First-principles data

We ran CCSD(T)//ωB97X-D3(BJ) on the gas-phase dissociation H2 → H + H (parent molecule: hydrogen) (remark: not checked against measurements) and found that its bond dissociation energy at 0 K is 4.43 eV.
When Al(C2H5)3 adsorbed on Al-terminated θ-CuAl2(001) precovered with 2.2 acac per nm² (1.83 nm² cell, acac: acetylacetonate) is calculated with optB88-vdW//rev-vdW-DF2 (remark: the same calculation in rev-vdW-DF2 missed its lab check on clean surfaces; the surface itself rearranges; the layer rearranges into a higher form than its reference, and a lower one may exist; the layer has a lower arrangement that the search missed; the clean surface's cell may differ in width; it binds differently on the clean surface), the adsorption energy difference from the bare surface (positive if weaker) is 0.15 eV.
When a free-standing (010) slab of antipolar orthorhombic (Pbca) HfO2 with 6 cation layers (Miller indices referred to a 10.0 × 5.2 × 5.0 Å cell, under -1.5% biaxial strain, clean surfaces) is calculated with r2SCAN+rVV10 (remark: not checked against measurements), the average surface M–O_2c bond length is 1.98 Å, the average q_Bader of surface O bound to 2 cations is -1.24 e, the average surface M–O_3c bond length is 2.13 Å and the average q_Bader of surface O bound to 3 cations is -1.33 e.
We ran r2SCAN-D4//ωB97X-D3(BJ) on the gas-phase abstraction Ru(EtCp)2 + OH → Ru(cyclo[C(CHCH3)CHCHCHCH])(EtCp) + H2O (remark: the same calculation in ωB97M-V missed its lab check on transition metals' reaction enthalpies) and found that its Δ_rH(298 K) is -126.9 kJ mol⁻¹.
We ran PBEsol + Kubo-Greenwood on a random distribution of interstitial oxygen in nickel monosilicide [Pnma, No. 62] (defect-to-lattice-site ratio 6.2:100, frozen ions, orientationally averaged) (remark: not checked against measurements; a cell changed shape, which a film might not allow; not fully relaxed) and found that its ρ_0 is 114 μΩ cm and its specific residual resistivity of the defects ρ_0/c is 18 μΩ cm per % of sites.
When a C atom (bonded to H, N and C; one of 2 alike) of intact adsorbed pyridine on clean NiAl(110) slab (adsorbed at a surface density of 1.08 × 10¹⁴ per cm²) is calculated with r2SCAN+rVV10, the d(C–H) is 1.09 Å, the d(C–N) is 1.34 Å, the internuclear distance of the carbon-carbon bond is 1.38 Å and the perpendicular height above the outermost heavy atom of the adsorbate-free substrate is 3.0 Å.
We ran r2SCAN on wurtzite Al0.67Sc0.33N with 4.17% Ca and 4.17% Si on the cation sublattice (σ = 0, monodomain, single SQS configuration, Al28Sc16Si2Ca2N48) (remark: the same calculation in r2SCAN+rVV10 missed its lab check) and found that its piezoelectric strain coefficient d33 is 20.1 pm/V, its piezoelectric strain coefficient d31 is -7.5 pm/V, its piezoelectric strain coefficient d15 is -2.9 pm/V and its film piezoelectric modulus d33,f under substrate clamping, along c is 10.93 pm/V.
When the lithium-silicon pair (Li_Zn–Si_Ga) in IGZO [P2/m, No. 10] (Ga and Zn ordered in rows, charge 0, atom: Li with 5 O at 1.95 to 2.41 Å, part of the defect) is calculated with PBEsol ΔSCF on r2SCAN geometries (remark: such values missed their lab check, which had only other elements), the Li 1s core-level shift with respect to Li_Zn in the -1 charge state is 0.58 eV.
When one H2 molecule on free-standing monolayer 1H-WSe2 with two Se vacancies, one in each face and as close as they can be is calculated with r2SCAN+rVV10 (remark: the gas bonds to the opening on its way, and may stay there; the molecule splits and forms again on the way; the molecule can also react with the sheet), the zero-point energy correction at the permeation transition state relative to the free gas is 0.111 eV.
When wurtzite AlN with Zn on 8.33% of the cation sites and Zr on 8.33% of the cation sites (stress-free, one quasi-random Al40Zn4Zr4N48 cell, uniform polarization reversal through the layered hexagonal structure) is calculated with LDA (remark: the same calculation in r2SCAN+rVV10 missed its lab check; real films switch at far lower fields), the forward intrinsic coercive field (maximum-slope estimate from the switching path) is 21.3 MV/cm and the ideal coercive field from the steepest point of the switching energy profile, backward is 21.3 MV/cm.
We ran transition-state theory on r2SCAN+rVV10 (no better than guessing on published processes) on the initial uptake of (ethylcyclopentadienyl)(pyrrolyl)ruthenium with no inhibitor on bare Ru(0001) versus amorphous Ta2O5 with 4.7 OH per nm² (precursor at 10 Pa) (remark: this method missed its lab check on sticking probabilities; first steps on ideal surfaces, not a film's selectivity; one patch of a glass that a learned potential made; the slab has a lower form; this approach missed its lab check on selectivity; uptake on Ru(0001) may be too high; uptake on Ta2O5 may be too high) and found that its orders of magnitude by which uptake on Ru(0001) is faster than on Ta2O5 at 150 °C is 0.0.
When the reaction MoCl5 → MoCl4* + Cl* at a full inhibitor layer of pentanenitrile (bound by BuCN → C5H8N* + ½ H2; 2.6 per nm²), less one molecule per cell, on pristine Mo(110) (1.54 nm² surface unit cell, gas-phase pressure of 10 Pa) is calculated with transition-state theory on r2SCAN+rVV10 (remark: not checked against measurements; with estimated vibrations), the E_a(from adsorbed state, 400 °C) in the Arrhenius rate law is 0.22 eV, the log10 of the pre-exponential factor for the reaction from the adsorbed state in s⁻¹ at 400 °C is 13.2, the log10 of the forward rate constant from the adsorbed state (s⁻¹) at 400 °C is 11.6, the log10(k_−1/s⁻¹) for the reverse step at 400 °C is 11.1 and the log10(forward TOF / s⁻¹) at 400 °C, without the back reaction is 4.1.
We ran DD-PBE0 on HSE06 geometries on an interstitial oxygen atom in alpha-gallium nitride (charge -1, spin 1/2, about Cs symmetry, nucleus: Ga with 4 N at 1.83 to 1.97 Å, 1.83 Å from the atom with the most spin) (remark: this charge is never the stable one; the isotropic part lacks core polarization) and found that its ⁶⁹Ga isotropic hyperfine coupling is -85.5 MHz and its b(⁶⁹Ga) (axial hf term, A∥ = a + 2b) is 3.76 MHz.
When interstitial O in non-crystalline In-Ga oxide of metal ratio In:Ga = 3:1 (site optimized at q = 0 to a peroxide unit, with In neighbors 2.13, 2.32 and 2.38 Å from one O and 2.14 and 2.15 Å from the other) is calculated with HSE06 (remark: a learned potential made the glass; not checked against measurements, and a related check on crystals missed; a single hole may be bound too weakly; one site in one model; includes a lasting rearrangement of the glass), the (-1/0) acceptor level below the conduction band is 0.65 eV, the (-2/-1) double acceptor level below the conduction band is 1.09 eV, the (-1/0) acceptor level above the valence band is 1.62 eV and the (-2/-1) double acceptor level above the valence band is 1.18 eV.
We ran scalar-relativistic r2SCAN on a two-atom system of uncharged Cu and Cs in free space (lowest-energy state found, ratio of the interatomic potential to the unscreened nuclear repulsion) (remark: not checked against measurements) and found that its screening function at an interatomic distance of 0.8 Å is 0.0154, its screening function at an interatomic distance of 0.9 Å is 0.0104, its screening function at an interatomic distance of 1 Å is 0.00707, its screening function at an interatomic distance of 1.1 Å is 0.00486, its screening function at an interatomic distance of 1.2 Å is 0.00339 and its screening function at an interatomic distance of 1.3 Å is 0.00237.
When a ligand-exchange intermediate for SnCl2(g) + AlH3(g) → SnHCl(g) + AlH2Cl(g) (spin multiplicity 1, containing both the breaking and the forming bonds) is calculated with PW6B95-D3(BJ)//ωB97X-D3(BJ) (remark: not checked against measurements), the 298 K enthalpy referenced to the isolated reactants is -135.1 kJ mol⁻¹.
We ran PBEsol on anatase-type TiO2 ((100) film at -0.5% biaxial strain, space group Imma, the ideal anatase cell's axes) (remark: the same calculation in PBEsol on the r2SCAN+rVV10 structure missed its lab check) and found that its electronic contribution to the permittivity along a is 6.81, its electronic dielectric constant ε_∞ along b is 6.92 and its cc component of the high-frequency dielectric tensor ε_∞ is 6.27.
We ran HSE06 on r2SCAN geometries on an O atom (bonded to 3 Ga; 3.39 Å from the defect) (the lower in coupling of 2 such) at an O vacancy (charge +2; the missing O was bonded to 2 Ga and 1 Zn; nearest metals Ga at 2.0 Å, Zn at 2.4 Å, Ga at 2.9 Å, Ga at 3.0 Å and Ga at 3.1 Å) in amorphous gallium-zinc oxide (5:1 Ga:Zn) (remark: such values missed their lab check; a learned potential made the glass; includes a lasting rearrangement of the glass) and found that its ¹⁷O quadrupole coupling constant (C_Q) is 6.14 MHz.
When the nickel disilicide(111) surface [Fm-3m, No. 225] (outer planes as cut: Ni/Si/Si/Ni at depths of 0.0/0.8/2.4/3.1 Å) is calculated with RPBE//rev-vdW-DF2 (remark: not checked against measurements), the electron work function is 4.03 eV. Experiment gives NiSi2 (Fm-3m) a work function of 5.03 eV.
When the initially clean, siloxane-terminated α-quartz SiO2(0001) surface after adsorption of 2.8 HBr molecules per nm² (surface area of 1.44 nm² per cell) is calculated with r2SCAN+rVV10 (remark: a rebuilt layer, which a real surface needn't reach; from a provisional projection), the mean ICOHP of the intact Si–O back bonds before modification, for surface Si bonded to 1 Br of the added atoms is -9.12 eV and the post-modification mean ICOHP of surviving back bonds to O at surface Si bonded to 1 added Br is -8.77 eV.
When the reaction Rh(acac)(CO)2* → Rh(acac)(CO)* + CO* on Rh(111) precovered with 10.2 O per nm² (1.57 nm² cell, acac: acetylacetonate) is calculated with harmonic transition-state theory on RPBE//rev-vdW-DF2 (remark: DFT didn't follow the whole path; may be too fast, as any rise to the separated fragments isn't counted; the reactant is unbound in this method, so this means little), the decadic logarithm of the forward rate coefficient in s⁻¹ at 200 °C is 5.0, the decadic logarithm of the forward rate coefficient in s⁻¹ at 300 °C is 6.3 and the decadic logarithm of the forward rate coefficient in s⁻¹ at 400 °C is 7.3.
When the reaction N-SiH2I* + H → N-SiHI* + H2 (hydrogen abstraction by a radical; following N-H* + SiH2I2 → N-SiH2I* + HI; the grafted Si is bonded to one NH of the surface) on β-Si3N4(0001) surface with 6.0 NH2/nm² and 6.0 NH/nm² (in-plane supercell area of 1.50 nm²) is calculated with HSE06-D3(BJ)//r2SCAN+rVV10 with a ωB97M-V cluster correction (remark: not checked against measurements; no saddle was found), the overall energy barrier including desorption (largest rise from any state to a subsequent one) is 0.07 eV.
We ran LDA on a bilayer van der Waals heterostructure of MgCl2 on H-MoTe2 in the antiparallel AbA BaC configuration (stacking sequence read from the bottom up, capital letters denote anions, lattice-matched by strain) (remark: not checked against measurements) and found that its interlayer distance between facing atomic planes is 3.312 Å, its dipole potential step (upper vacuum relative to lower vacuum) is 173.4 mV, its interlayer shear mode frequency in the rigid-layer approximation is 17.5 cm^-1 and its ω_LBM (rigid layers) is 34.0 cm^-1.
We ran HSE06 on N on Al's site in wurtzite AlN [P63mc] (charge -3, spin 1/2, about C1 symmetry, nucleus: Al with 4 N at 1.79 to 1.89 Å, 1.79 Å from the atom with the most spin) and found that its aluminum-27 nuclear quadrupole coupling eQV_zz/h is 7.87 MHz, its nuclear quadrupole coupling asymmetry η is 0.78, its N↑ − N↓ in the atom's Voronoi cell is 0.026 electrons, its local s-channel spin population (PAW-sphere projection) is 0.006 electrons, its PAW-sphere p spin population of the atom is 0.012 electrons and its atomic d spin population ρ_d (PAW sphere) is 0.008 electrons.
We ran rev-vdW-DF2//r2SCAN+rVV10 on the etch step CH3Cl(g) → CH3 (on 3 Nb) + Cl (on 3 Nb) (CH3Cl breaking its C-Cl bond) on bare Nb(110) (1.23 nm² cell) (remark: not checked against measurements) and found that its adsorption energy of the reactant in the initial state, negative when bound is -0.72 eV and its E(product) − E(separated reactants) is -3.68 eV.
We ran LDA on wurtzite AlN with 25% Mg and 25% Ge on the cation sublattice (stress-free, Al24Mg12Ge12N48 SQS supercell, one configuration) and found that its longitudinal bulk acoustic wave velocity along the c axis, open circuit is 9.28 km/s.
When an O atom (bonded to 2 In and 2 Zn; 3.11 Å from the defect) at interstitial H (charge -1; as a hydroxyl; nearest metals In at 2.5 Å, Zn at 2.7 Å, In at 2.8 Å, In at 2.8 Å and In at 3.1 Å) in amorphous In-Ga-Zn oxide (In:Ga:Zn = 2:1:3) is calculated with LAK on r2SCAN geometries (remark: such values missed their lab check; a learned potential made the glass; it may ionize in a larger cell; metals trap two of the electrons, and in HSE06 such forms are almost never as stable as charge +1; includes a lasting rearrangement of the glass), the ¹⁷O quadrupole coupling constant (C_Q) is -3.17 MHz.
We ran harmonic transition-state theory on RPBE//rev-vdW-DF2 on the reaction Ir(CH2CHCH2)2* + O* → Ir(CH2CHCH2)(CH2CCH2)* + OH* on the Ir(111) surface (remark: the barrier may be far too high, as the path may not begin at the reactant's lowest pose) and found that its 200 °C forward rate constant per site at unit coverages, log10(k/s⁻¹) is -0.5, its 300 °C forward rate constant per site at unit coverages, log10(k/s⁻¹) is 1.9, its 400 °C forward rate constant per site at unit coverages, log10(k/s⁻¹) is 3.6 and its log10(k_rev/s⁻¹) at 300 °C, per site at unit coverages is 1.1.
We ran CCSD(T)//ωB97X-D3(BJ) on the electron-attachment-induced cleavage of vapor-phase CoCl2 into neutral CoCl and the atomic chlorine anion (remark: not checked against measurements; spin-contaminated) and found that its thermochemical onset at 0 K is 0.90 eV.
When a two-atom system of uncharged Co and Pb in free space (lowest-energy state found, with respect to the isolated atoms) is calculated with scalar-relativistic ωB97M-V (remark: not checked against measurements; lacks spin-orbit coupling, which matters here), the interaction energy ΔE_int at 1 Å is 190.6 eV, the interaction energy ΔE_int at 1.1 Å is 122.9 eV, the interaction energy ΔE_int at 1.2 Å is 79.50 eV, the interaction energy ΔE_int at 1.3 Å is 51.51 eV, the interaction energy ΔE_int at 1.4 Å is 33.42 eV and the interaction energy ΔE_int at 1.5 Å is 21.57 eV.
We ran r2SCAN-D4//ωB97X-D3(BJ) on gaseous WFCl (name: chlorofluorotungsten) (remark: a ground state's spin is unsure) and found that its electronic energy difference E(quintet) − E(triplet) is -0.44 eV.
We ran r2SCAN+rVV10 on the band of the P-H stretch of PH bonded to two In and P (4 modes per cell) on InP(100)-(2×2), ending in P dimers with one H each (in-plane cell area of 1.4 nm²) (remark: not checked against measurements) and found that its integrated IR absorption intensity per cell, polarised along the surface normal is 15 km/mol.